Simulation summary

According to r2SCAN, 3C-SiC (F-43m) (+0.75% shear strain between [110] and [001]) has a calculated lowest direct band-gap energy E$_{dir}$ of 5.011 eV. Experiment gives unstrained SiC (3C, F-43m) a smallest direct gap of 6.0 eV (298 K).
According to PBEsol, ZrPS (P4/nmm, tetragonal) has a cell volume per atom of 16.4 Å³/atom.
According to PBEsol, Ag$_2$HgGeTeSSe$_2$ (P1, triclinic) has a bulk modulus of 46 GPa.
According to evGW@r2SCAN, Li$_2$NaTaS$_4$ (P-42m, tetragonal) (+4.5% equibiaxial strain in (001)) has a calculated lowest direct band-gap energy E$_{dir}$ of 6.852 eV.
According to PBEsol, Hf$_2$ZrS$_6$ (Cm, monoclinic) (under uniaxial strain of +1% in the [100] direction) has a wavenumber of the lowest-lying optical phonon at the Brillouin zone centre (negative if imaginary) of 58.23 cm^-1.
According to PBEsol, CaMg$_3$SnN$_4$ (Cm, monoclinic) has an electron effective mass m* of 0.16 mₑ.
At the HSE12s level, Zr2Ta2CoIrSi4 (C222) (remark: doubtful) shows a cell volume per atom of 16.3 Å³/atom.
At the r2SCAN level, SrCaSb$_2$O$_4$Cl$_2$ (Amm2, orthorhombic) shows a formation enthalpy of -2.29 eV per atom.
According to HISS, Ni$_2$PdO$_4$ (Cmmm, orthorhombic) has a largest single-site spin moment (m$_{max}$) of 1.758 μ_B.
At the HSE06 level, LaCu$_4$In (F-43m, cubic) (remark: doubtful: it includes the strain energy of another functional's geometry) shows a formation enthalpy of -0.28 eV per atom.
According to r2SCAN, TiMoP2 (P-3m1) (remark: doubtful) has a phonon-limited in-plane resistivity ρ$_{ab}$ at 300 K of 42.01 μΩ cm, a 300 K lattice-scattering resistivity along c of 51.07 μΩ cm, an electron-phonon coupling constant λ of 0.515 and an electron mean free path at 300 K of 4.468 nm.
According to PBEsol0, GeTe$_2$ (germanium ditelluride) (P4$_1$2$_1$2, tetragonal) has a calculated band gap E$_g$ of 1.64 eV. In experiments on GeTe2 (phase not stated), the optical gap is 0.81 eV (film, annealed at 120 °C, partly crystallised, Tauc plot).